Relaxed structures from a DFT study of these cases:
- an O vacancy with added F near the interface of Al2O3 on Ga-terminated GaAs(001)
- an O vacancy near the interface of Al2O3 on Ga-terminated GaAs(001)

They can include metastable forms and reference structures, such as a clean host or a free molecule. Learned potentials proposed many of the starting structures, and made any amorphous part.

A periodic cell (Al56As48Ga56H2O94, charge -1, net moment 1 μB), relaxed in HSE06:
256
Lattice="11.3358 0 0 0 11.3358 0 -0.0466 0.1965 31.2178" pbc="T T T"
Ga 8.659 8.703 0.149
O 1.726 4.089 0.249
Ga 2.559 8.827 0.217
Ga 8.158 2.75 0.252
Ga 5.797 5.501 0.325
Ga 0.123 11.257 0.312
Ga 5.259 0.47 0.482
Ga 2.854 2.903 0.977
As 9.812 4.29 1.375
As 1.254 7.15 1.463
As 7.067 7.262 1.482
As 4.099 10.045 1.693
As 9.891 10.05 1.736
As 1.334 1.326 1.914
As 6.962 1.455 1.866
As 4.369 4.435 1.952
Ga 8.458 5.729 2.912
Ga 11.213 2.957 2.985
Ga 2.687 5.834 3.029
Ga 11.29 8.521 3.049
Ga 5.605 8.592 2.996
Ga 8.443 0.032 3.192
Ga 5.697 2.952 3.329
Ga 2.783 11.332 3.291
As 1.328 4.33 4.439
As 9.848 7.104 4.437
As 9.847 1.544 4.498
As 4.163 7.208 4.451
As 6.997 9.938 4.522
As 4.203 1.488 4.605
As 7.138 4.417 4.56
As 1.322 9.904 4.574
Ga 11.258 0.075 5.909
Ga 2.735 2.923 5.933
Ga 11.266 5.723 5.898
Ga 5.59 5.779 5.889
Ga 8.441 8.51 5.906
Ga 5.623 0.051 5.979
Ga 8.474 2.929 5.97
Ga 2.782 8.552 5.969
As 1.342 1.47 7.346
As 4.194 4.336 7.31
As 1.351 7.124 7.337
As 9.855 9.964 7.306
As 7.045 1.494 7.351
As 9.885 4.322 7.37
As 7.01 7.14 7.353
As 4.191 9.973 7.37
Ga 8.462 11.385 8.742
Ga 5.597 2.904 8.755
Ga 11.269 2.879 8.781
Ga 2.786 5.733 8.753
Ga 8.429 5.709 8.777
Ga 5.608 8.562 8.787
Ga 11.278 8.56 8.757
Ga 2.764 11.381 8.781
As 1.376 4.303 10.134
As 9.857 1.443 10.188
As 4.207 1.456 10.162
As 7.015 4.293 10.203
As 9.849 7.142 10.164
As 4.178 7.153 10.191
As 1.361 9.95 10.207
As 7.053 9.981 10.154
Ga 2.758 2.865 11.542
Ga 11.304 5.722 11.547
Ga 8.411 2.825 11.624
Ga 5.606 5.752 11.609
Ga 8.435 8.559 11.596
Ga 5.651 11.379 11.587
Ga 11.279 11.374 11.629
Ga 2.777 8.541 11.677
As 4.155 4.283 12.926
As 9.906 4.261 12.914
As 1.379 1.477 12.994
As 1.324 7.091 13.047
As 6.997 7.2 13.028
As 9.862 9.934 13.029
As 4.263 9.992 13.024
As 7.011 1.408 13.097
Ga 8.543 5.75 14.25
Ga 2.864 0.12 14.404
Ga 5.508 2.9 14.394
Ga 11.277 2.88 14.415
Ga 2.716 5.572 14.413
Ga 11.302 8.579 14.5
Ga 8.432 11.245 14.519
Ga 5.595 8.598 14.578
As 7.062 4.364 15.553
As 1.653 9.873 15.743
As 9.922 1.377 15.822
As 4.119 7 15.767
As 9.866 7.033 15.829
As 1.288 4.245 15.925
As 4.12 1.612 15.965
As 7.096 9.884 16.117
Ga 8.272 2.804 16.885
Ga 0.357 0.111 16.994
Ga 5.705 5.7 17.058
Ga 5.81 0.357 17.205
Ga 0.25 6.031 17.377
Ga 8.264 7.911 17.433
Ga 2.789 8.041 17.53
Ga 2.403 2.766 17.562
O 6.993 1.746 17.887
H 5.032 4.644 18.019
O 6.646 7.07 17.967
O 1.347 1.295 18.187
O 8.721 3.633 18.452
O 0.049 10.411 18.499
O 4.366 8.396 18.645
O 4.768 11.208 18.687
O 11.269 5.029 18.933
O 9.345 7.831 18.876
O 2.824 3.9 19.001
Al 0.978 8.984 19.03
Al 7.553 2.436 19.494
Al 5.816 7.597 19.542
Al 1.109 0.183 19.645
O 2.26 10.123 19.61
Al 10.019 3.875 19.692
Al 4.019 9.746 19.776
Al 5.239 0.776 20.082
O 6.402 3.784 20.082
Al 4.379 4.068 20.071
Al 1.371 4.732 20.116
O 4.878 6.017 20.193
O 6.942 0.744 20.306
O 1.86 6.612 20.271
O 9.112 2.336 20.367
O 0.318 3.155 20.391
O 7.281 6.918 20.485
Al 8.854 7.694 20.521
O 6.089 9.314 20.467
O 0.141 8.619 20.582
O 4.379 2.228 20.664
Al 7.225 5.199 20.826
O 10.909 11.351 20.797
O 9.036 4.931 20.872
Al 3.452 6.676 21.038
O 1.865 1.018 21.09
O 8.78 9.385 21.087
O 3.863 8.417 21.15
Al 7.363 10.5 21.205
O 4.325 11.023 21.193
O 3.056 4.66 21.288
Al 9.733 1.157 21.402
Al 0.543 7.065 21.418
Al 10.468 9.788 21.494
O 0.317 5.282 21.676
Al 3.447 1.175 21.793
Al 0.888 2.299 21.771
O 9.939 7.171 22.001
O 8.549 0.268 22.244
Al 5.043 9.277 22.22
Al 9.989 5.289 22.387
O 6.723 5.202 22.54
O 10.751 1.871 22.683
O 2.11 2.852 22.917
O 3.528 6.565 22.919
O 6.489 10.324 22.857
O 1.055 7.676 23.028
Al 2.933 4.547 23.063
O 6.024 7.882 23.061
O 6.66 2.136 23.277
O 9.01 3.888 23.336
Al 5.374 6.199 23.34
O 10.76 9.707 23.273
O 3.973 0.898 23.456
Al 7.224 3.814 23.522
O 3.718 9.438 23.578
O 4.585 4.403 23.651
Al 7.646 0.367 23.762
Al 10.655 7.67 23.796
Al 2.645 7.954 23.784
Al 9.822 2.5 24.043
O 10.603 5.872 24.021
Al 7.127 8.894 24.088
O 1.479 0.723 24.292
Al 5.32 1.656 24.283
Al 0.364 10.698 24.432
Al 3.064 10.928 24.435
Al 1.515 2.624 24.65
O 1.975 4.531 24.607
O 8.229 10.225 24.602
O 8.763 7.846 24.674
O 8.739 1.424 24.856
O 11.138 3.127 25.002
O 1.749 9.717 24.979
O 5.289 6.304 25.095
O 6.4 0.525 25.215
O 6.8 4.231 25.168
Al 4.989 4.482 25.423
Al 10.891 4.862 25.39
O 4.664 2.673 25.535
O 2.332 7.236 25.484
Al 9.474 9.404 25.498
O 11.01 8.202 25.556
O 6.104 8.978 25.629
O 10.61 10.796 25.808
O 3.969 11.415 25.926
Al 2.239 5.525 26.049
Al 1.321 8.512 26.207
O 9.396 5.158 26.327
Al 5.852 7.357 26.344
Al 7.775 1.173 26.418
O 2.017 2.331 26.394
Al 5.633 10.548 26.359
Al 8.964 7.12 26.488
Al 3.687 1.741 26.602
Al 7.604 4.597 26.712
O 3.742 4.902 26.665
O 0.612 5.292 26.762
O 7.341 6.529 26.814
O 7.913 2.803 27.045
O 8.878 8.931 27.095
Al 10.527 11.1 27.536
O 6.664 0.179 27.611
O 4.614 7.261 27.595
O 2.075 9.054 27.734
O 9.062 0.693 27.793
Al 0.849 2.315 27.784
O 6.044 4.556 27.794
O 4.816 9.865 27.837
O 0.681 0.573 28.02
O 10.669 3.182 27.999
O 9.94 6.939 27.989
Al 10.41 5.202 28.08
O 4.34 1.696 28.215
Al 4.505 5.566 28.269
Al 9.007 2.682 28.424
Al 3.729 8.57 28.371
O 11.001 9.72 28.502
O 8.62 4.537 28.736
Al 9.654 8.564 28.754
Al 4.834 11.339 28.757
Al 1.414 10.374 28.906
O 1.852 2.847 29.127
O 3.041 5.385 29.137
Al 7.693 11.47 29.203
Al 6.947 4.879 29.28
O 3.016 11.307 29.277
Al 3.129 1.727 29.529
O 0.099 5.361 29.577
O 5.687 6.049 29.736
O 8.416 9.855 29.708
Al 1.711 4.587 29.796
O 8.29 1.862 29.868
O 3.485 8.492 30.043
O 6.007 11.464 30.075
H 10.757 0.972 30.405
O 9.78 7.736 30.459
O 1.169 10.158 30.69
O 6.903 4.231 30.909
O 3.93 1.968 31.053
Ga 10.851 6.269 31.129

A periodic cell (Al56As48Ga56H2O94, charge -2), relaxed in HSE06:
256
Lattice="11.3358 0 0 0 11.3358 0 -0.0466 0.1965 31.2178" pbc="T T T"
Ga 8.659 8.703 0.149
O 1.717 4.079 0.246
Ga 2.559 8.828 0.218
Ga 8.158 2.751 0.251
Ga 5.798 5.502 0.324
Ga 0.123 11.257 0.312
Ga 5.258 0.473 0.48
Ga 2.853 2.903 0.976
As 9.813 4.29 1.37
As 1.255 7.149 1.46
As 7.069 7.263 1.478
As 4.101 10.046 1.689
As 9.891 10.049 1.734
As 1.335 1.325 1.911
As 6.963 1.455 1.863
As 4.368 4.436 1.948
Ga 8.46 5.729 2.911
Ga 11.214 2.957 2.984
Ga 2.687 5.834 3.03
Ga 11.291 8.52 3.048
Ga 5.608 8.593 2.994
Ga 8.444 0.031 3.192
Ga 5.696 2.952 3.327
Ga 2.784 11.332 3.29
As 1.329 4.329 4.434
As 9.849 7.104 4.432
As 4.166 7.207 4.444
As 9.848 1.544 4.492
As 6.998 9.937 4.519
As 4.204 1.488 4.6
As 7.138 4.416 4.553
As 1.323 9.904 4.567
Ga 11.26 0.075 5.908
Ga 2.736 2.921 5.936
Ga 11.267 5.723 5.898
Ga 5.592 5.778 5.889
Ga 8.442 8.508 5.908
Ga 5.622 0.05 5.979
Ga 8.476 2.928 5.967
Ga 2.785 8.551 5.963
As 1.344 1.468 7.341
As 7.047 1.493 7.341
As 4.197 4.334 7.305
As 1.356 7.125 7.325
As 7.011 7.136 7.349
As 9.858 9.963 7.3
As 9.886 4.321 7.363
As 4.19 9.97 7.362
Ga 8.464 11.385 8.74
Ga 5.602 2.9 8.755
Ga 11.271 2.88 8.782
Ga 2.785 5.733 8.751
Ga 8.431 5.705 8.781
Ga 5.604 8.557 8.787
Ga 11.287 8.56 8.754
Ga 2.765 11.375 8.785
As 1.378 4.305 10.127
As 9.865 7.136 10.148
As 7.054 9.978 10.139
As 9.857 1.444 10.178
As 4.212 1.45 10.152
As 7.016 4.288 10.2
As 4.173 7.151 10.186
As 1.361 9.948 10.208
Ga 2.767 2.867 11.535
Ga 8.42 2.825 11.632
Ga 5.595 5.743 11.611
Ga 11.308 5.72 11.559
Ga 8.45 8.555 11.573
Ga 5.651 11.368 11.586
Ga 11.279 11.382 11.634
Ga 2.768 8.527 11.694
As 9.924 4.245 12.919
As 4.143 4.284 12.929
As 1.381 1.49 12.978
As 7.02 7.188 12.987
As 9.859 9.932 13.012
As 4.26 9.986 13.018
As 7.015 1.398 13.087
As 1.326 7.075 13.064
Ga 8.544 5.741 14.24
Ga 2.847 0.122 14.395
Ga 5.5 2.886 14.381
Ga 0.019 2.925 14.455
Ga 2.667 5.505 14.476
Ga 5.618 8.57 14.534
Ga 11.278 8.574 14.502
Ga 8.447 11.247 14.522
As 7.071 4.335 15.538
As 4.177 6.97 15.702
As 1.646 9.865 15.716
As 9.945 1.382 15.804
As 9.86 7.01 15.823
As 4.087 1.636 15.948
As 1.128 4.388 16.024
As 7.062 9.904 16.105
Ga 8.288 2.789 16.878
Ga 5.697 5.658 17.034
Ga 0.362 11.431 16.98
Ga 5.774 0.387 17.189
Ga 8.177 7.886 17.34
Ga 2.297 2.829 17.523
Ga 2.965 8.06 17.542
O 6.99 1.745 17.886
H 5.005 4.607 17.998
O 6.65 6.997 17.983
Ga 11.009 6.842 18.115
O 1.341 1.284 18.178
O 8.706 3.63 18.455
O 0.06 10.387 18.484
O 4.532 8.482 18.629
O 4.763 11.236 18.691
O 9.249 7.62 18.872
Al 0.977 8.884 18.94
O 2.769 3.924 19.01
O 11.161 5.16 19.02
Al 7.546 2.45 19.487
Al 5.835 7.604 19.548
Al 1.111 0.134 19.613
O 2.255 10.078 19.593
Al 9.985 3.916 19.701
Al 4.014 9.762 19.762
Al 4.349 4.071 20.046
Al 5.245 0.786 20.085
O 6.388 3.786 20.082
Al 1.327 4.774 20.076
O 4.883 6.017 20.168
O 6.947 0.757 20.322
O 1.87 6.613 20.294
O 9.089 2.37 20.399
O 0.299 3.192 20.357
O 7.247 6.937 20.541
O 6.127 9.336 20.523
Al 8.832 7.669 20.567
O 0.155 8.632 20.61
O 4.368 2.234 20.659
Al 7.182 5.206 20.833
O 10.9 11.363 20.779
O 8.999 4.96 20.898
Al 3.469 6.662 21.039
O 8.8 9.389 21.036
O 1.853 1.016 21.065
O 3.896 8.405 21.126
Al 7.38 10.51 21.208
O 4.322 11.026 21.192
O 3.087 4.677 21.299
Al 9.73 1.166 21.389
Al 0.561 7.082 21.433
Al 10.482 9.798 21.48
Al 0.883 2.316 21.721
O 0.319 5.297 21.711
Al 3.432 1.176 21.775
O 9.922 7.182 22.029
Al 5.066 9.281 22.198
O 8.567 0.259 22.252
Al 9.984 5.303 22.397
O 6.7 5.203 22.553
O 10.756 1.89 22.662
O 2.096 2.853 22.896
O 3.539 6.581 22.928
O 6.504 10.337 22.88
Al 2.929 4.54 23.056
O 1.058 7.683 23.05
O 6.028 7.891 23.084
O 6.664 2.141 23.278
O 9.008 3.9 23.349
O 10.749 9.712 23.276
O 3.966 0.912 23.448
Al 5.368 6.209 23.355
Al 7.223 3.819 23.524
O 3.722 9.446 23.564
O 4.571 4.405 23.671
Al 7.647 0.368 23.76
Al 10.655 7.68 23.799
Al 2.654 7.963 23.784
Al 9.823 2.502 24.027
O 10.594 5.885 24.039
Al 7.122 8.91 24.101
O 1.478 0.722 24.285
Al 5.317 1.665 24.274
Al 0.364 10.696 24.428
Al 3.067 10.932 24.419
Al 1.507 2.618 24.628
O 1.968 4.526 24.602
O 8.227 10.238 24.63
O 8.759 7.856 24.689
O 8.742 1.43 24.851
O 11.134 3.122 25
O 1.755 9.719 24.975
O 5.289 6.304 25.111
O 6.396 0.536 25.217
O 6.799 4.232 25.173
Al 4.987 4.481 25.431
Al 10.889 4.857 25.389
O 4.668 2.671 25.541
O 2.337 7.238 25.489
Al 9.478 9.409 25.505
O 11.011 8.21 25.563
O 6.102 8.984 25.643
O 10.618 10.799 25.811
O 3.966 11.413 25.919
Al 2.236 5.523 26.039
Al 1.326 8.515 26.203
O 9.396 5.156 26.334
Al 7.775 1.175 26.411
O 2.013 2.329 26.382
Al 5.855 7.361 26.352
Al 5.629 10.557 26.357
Al 8.966 7.124 26.489
Al 3.682 1.738 26.593
Al 7.605 4.597 26.712
O 3.735 4.903 26.672
O 0.612 5.287 26.762
O 7.345 6.532 26.824
O 7.911 2.802 27.047
O 8.882 8.936 27.104
Al 10.529 11.102 27.538
O 6.664 0.182 27.612
O 4.614 7.264 27.601
O 2.074 9.059 27.733
O 9.062 0.694 27.792
Al 0.85 2.318 27.773
O 6.042 4.557 27.796
O 4.813 9.872 27.837
O 0.683 0.577 28.021
O 10.669 3.181 27.998
O 9.945 6.94 27.989
Al 10.412 5.203 28.076
O 4.335 1.696 28.208
Al 4.505 5.568 28.272
Al 9.008 2.681 28.423
Al 3.728 8.575 28.37
O 11.002 9.725 28.508
O 8.621 4.537 28.739
Al 9.658 8.566 28.756
Al 4.835 11.345 28.756
Al 1.414 10.377 28.907
O 1.853 2.85 29.117
O 3.053 5.38 29.157
Al 7.693 11.472 29.2
Al 6.949 4.881 29.279
O 3.016 11.309 29.279
Al 3.127 1.729 29.524
O 0.103 5.363 29.573
O 5.694 6.056 29.735
O 8.415 9.858 29.71
Al 1.711 4.585 29.795
O 8.29 1.862 29.867
O 3.483 8.493 30.042
O 6.007 11.467 30.073
H 10.759 0.97 30.402
O 9.781 7.737 30.457
O 1.171 10.158 30.691
O 6.9 4.228 30.906
O 3.93 1.972 31.046
Ga 10.852 6.268 31.127

A periodic cell (Al56As48Ga56H2O94, charge +1, net moment 1 μB), relaxed in HSE06:
256
Lattice="11.3358 0 0 0 11.3358 0 -0.0466 0.1965 31.2178" pbc="T T T"
Ga 8.71 8.702 0.143
Ga 2.669 8.821 0.214
Ga 8.233 2.774 0.28
Ga 5.784 5.457 0.346
Ga 0.189 11.271 0.286
Ga 5.341 0.49 0.47
Ga 3.005 3.039 0.858
As 9.859 4.345 1.396
As 7.063 7.296 1.426
As 1.312 7.186 1.459
As 4.136 10.117 1.688
As 9.935 10.096 1.709
As 1.392 1.5 1.772
As 7.005 1.507 1.877
As 4.435 4.471 2.063
Ga 8.479 5.816 2.899
Ga 11.266 3.033 2.991
Ga 0.009 8.588 3.033
Ga 5.645 8.665 2.974
Ga 2.731 5.912 3.055
Ga 2.801 0.148 3.212
Ga 8.501 0.093 3.178
Ga 5.773 2.992 3.391
As 1.353 4.426 4.448
As 9.871 7.205 4.425
As 9.881 1.634 4.483
As 4.195 7.319 4.451
As 1.353 10.046 4.524
As 7.025 10.028 4.502
As 4.216 1.574 4.612
As 7.184 4.519 4.578
Ga 11.287 0.187 5.897
Ga 2.765 3.041 5.933
Ga 11.286 5.832 5.895
Ga 5.618 5.897 5.887
Ga 8.466 8.626 5.891
Ga 2.813 8.701 5.94
Ga 5.651 0.147 5.967
Ga 8.526 3.038 5.973
As 1.349 1.611 7.335
As 7.056 1.621 7.34
As 4.199 4.481 7.31
As 1.368 7.273 7.31
As 7.021 7.283 7.347
As 9.854 10.106 7.295
As 9.907 4.448 7.386
As 4.212 10.11 7.377
Ga 8.467 0.195 8.748
Ga 5.611 3.057 8.73
Ga 11.279 8.703 8.718
Ga 2.78 0.214 8.755
Ga 11.293 3.015 8.795
Ga 2.793 5.896 8.75
Ga 8.438 5.863 8.757
Ga 5.631 8.712 8.793
As 4.184 1.658 10.15
As 9.852 7.305 10.147
As 1.345 10.125 10.15
As 9.858 1.597 10.209
As 1.36 4.488 10.153
As 7.004 4.474 10.178
As 4.174 7.334 10.201
As 7.063 10.139 10.191
Ga 5.614 0.243 11.546
Ga 11.286 0.164 11.616
Ga 8.42 3.05 11.586
Ga 2.762 3.086 11.558
Ga 5.613 5.937 11.602
Ga 11.267 5.901 11.563
Ga 8.47 8.705 11.614
Ga 2.735 8.757 11.628
As 6.991 1.647 13.002
As 1.337 1.667 12.969
As 9.849 4.498 12.972
As 4.107 4.566 12.958
As 1.299 7.306 13.044
As 7.029 7.352 13.049
As 4.197 10.2 12.976
As 9.944 10.027 13.093
Ga 8.428 0.124 14.316
Ga 5.554 3.199 14.296
Ga 2.843 0.359 14.36
Ga 11.237 3.069 14.376
Ga 8.495 5.935 14.427
Ga 5.496 8.72 14.447
Ga 2.766 6 14.478
Ga 11.266 8.551 14.67
As 9.713 1.644 15.719
As 6.932 4.602 15.714
As 4.112 1.94 15.802
As 1.503 10.247 15.829
As 6.997 10.187 15.802
As 1.231 4.5 15.873
As 3.948 7.545 15.909
As 9.752 7.144 16.205
Ga 5.826 0.682 16.911
Ga 0.094 0.507 16.951
Ga 8.101 2.969 17.03
Ga 5.439 6.053 17.035
Ga 2.485 3.069 17.377
Ga 10.758 5.119 17.43
Ga 7.963 8.491 17.472
Ga 3.115 10.073 17.652
O 1.294 1.718 17.886
O 6.852 1.887 17.994
H 4.806 5.022 18.049
O 9.343 3.905 18.059
O 6.462 7.339 18.055
O 4.694 11.108 18.052
O 11.05 11.141 18.664
O 3.886 8.963 18.972
O 2.878 3.83 19.096
O 0.089 4.605 19.133
O 2.176 10.777 19.186
Al 1.095 0.864 19.43
O 9.9 8.396 19.493
Al 5.121 10.322 19.561
Al 9.972 3.48 19.679
Al 10.926 9.76 19.733
Al 6.753 1.942 19.819
Al 6.076 7.356 19.772
O 6.344 3.795 20.061
O 6.538 11.439 20.107
O 11.074 2.045 20.227
O 8.564 2.112 20.206
Al 4.437 3.82 20.18
Al 1.551 4.643 20.172
Al 2.73 9.435 20.272
O 4.963 6.155 20.429
O 7.629 6.674 20.393
O 0.997 8.969 20.547
O 6.045 9.02 20.479
O 4.707 2.077 20.586
O 1.762 6.372 20.561
Al 9.05 7.635 20.769
O 9.188 4.61 20.891
Al 7.417 4.971 20.858
O 1.968 1.286 20.998
Al 9.723 1.106 21.114
O 4.038 10.602 21.063
O 10.394 10.758 21.099
Al 3.438 6.457 21.242
Al 7.176 10.28 21.287
O 3.202 4.529 21.387
Al 0.734 7.484 21.431
O 3.456 8.232 21.421
Al 3.671 0.985 21.504
O 0.431 4.13 21.644
O 10.361 6.936 21.842
O 8.415 8.98 21.776
Al 0.827 2.359 21.882
O 8.394 0.205 22.145
Al 10.249 4.905 22.341
Al 4.814 9.123 22.285
O 6.868 5.072 22.54
Al 9.526 10.139 22.55
O 10.694 1.586 22.667
O 6.274 10.216 22.849
O 5.948 7.741 22.953
O 2.117 2.788 23.091
O 3.523 6.354 23.094
O 1.134 7.62 23.149
O 4.023 0.713 23.269
O 6.688 2.013 23.263
O 9.118 3.685 23.322
Al 2.985 4.404 23.251
Al 5.443 6.021 23.326
Al 7.341 3.68 23.539
O 4.708 4.268 23.65
O 10.778 9.563 23.628
O 3.712 9.28 23.729
Al 7.592 0.399 23.753
O 10.815 5.616 23.918
Al 10.793 7.421 23.924
Al 7.103 8.798 23.881
Al 2.712 7.755 23.983
Al 9.906 2.306 24.065
Al 5.285 1.483 24.216
O 8.392 10.098 24.195
O 1.571 0.607 24.365
Al 3.101 10.839 24.449
O 8.961 7.711 24.57
Al 0.482 10.618 24.643
Al 1.593 2.528 24.762
O 2.001 4.463 24.828
O 8.765 1.273 24.858
O 11.195 2.938 25.043
O 5.459 6.194 25.068
O 6.466 0.386 25.176
O 6.955 4.107 25.167
O 1.806 9.615 25.177
Al 5.172 4.345 25.409
Al 11.101 4.704 25.402
Al 9.583 9.308 25.38
O 4.75 2.539 25.471
O 6.264 8.912 25.533
O 2.409 7.094 25.668
O 11.095 7.941 25.683
O 10.603 10.74 25.875
O 4.073 11.37 25.859
O 9.544 5.093 26.273
Al 6.028 7.282 26.288
Al 5.702 10.447 26.334
Al 2.354 5.404 26.442
Al 9.154 7.049 26.45
Al 1.38 8.364 26.368
Al 7.819 1.111 26.456
O 2.101 2.214 26.466
Al 3.787 1.678 26.605
O 3.955 4.701 26.611
Al 7.759 4.557 26.714
O 7.512 6.475 26.747
O 0.633 5.119 26.888
O 8.005 2.735 27.036
O 8.957 8.875 26.986
O 4.795 7.225 27.553
Al 10.547 11.023 27.605
O 6.713 11.444 27.583
O 6.167 4.542 27.725
O 9.09 0.629 27.842
Al 0.899 2.24 27.837
O 2.157 8.96 27.849
O 4.864 9.806 27.8
O 9.983 6.877 28.024
O 0.718 0.5 28.054
O 10.715 3.085 28.063
Al 10.451 5.133 28.092
Al 4.566 5.519 28.136
O 4.45 1.649 28.204
O 2.758 5.628 28.413
Al 3.837 8.471 28.392
Al 9.053 2.622 28.454
O 11.064 9.625 28.505
O 8.646 4.494 28.687
Al 9.686 8.506 28.742
Al 4.892 11.273 28.752
Al 1.483 10.327 28.928
O 1.969 2.881 29.087
Al 7.742 11.429 29.212
Al 6.949 4.8 29.267
O 3.084 11.298 29.263
Al 3.225 1.723 29.513
Al 1.792 4.706 29.547
O 0.112 5.297 29.616
O 5.471 5.764 29.727
O 8.463 9.801 29.661
O 8.312 1.846 29.896
O 3.656 8.442 30.082
O 6.07 11.416 30.064
H 10.811 0.917 30.332
O 9.823 7.721 30.465
O 1.254 10.148 30.702
O 7.019 4.296 30.933
O 4.049 2.006 31.013
O 2.327 4.624 31.138
Ga 10.901 6.283 31.138
